First-principles data

With PBEsol (partly with r2SCAN force constants) + T-matrix and Boltzmann transport, we obtain for O on C's site in 3C-SiC in F-43m (charge +1, 1 unpaired electron, no free-carrier scattering, 1e20 defects/cm³) (remark: the same calculation in r2SCAN missed its lab check on dopants that give free carriers; leaves out scattering by the defect's spin or reorientation) a mean phonon-defect scattering rate from the mass change alone (2 THz) of 0.0015 ns⁻¹, a mean phonon-defect scattering rate from the mass change alone (3 THz) of 0.0081 ns⁻¹, a mean phonon-defect scattering rate from the mass change alone (4 THz) of 0.028 ns⁻¹, a mean phonon-defect scattering rate from the mass change alone (6 THz) of 0.18 ns⁻¹, a mean phonon-defect scattering rate from the mass change alone (8 THz) of 0.87 ns⁻¹ and a mean phonon-defect scattering rate from the mass change alone (12 THz) of 0.71 ns⁻¹.